formula & functional & remark & defect formation energy at the boundary minus that of the same defect in bulk Al$_{3}$Sc [eV] \\
\hline
diffusion of the Al vacancy along the Σ5 (310)[001] symmetric tilt grain boundary in L12 Al3Sc & r²SCAN & not checked against measurements & -1.12 \\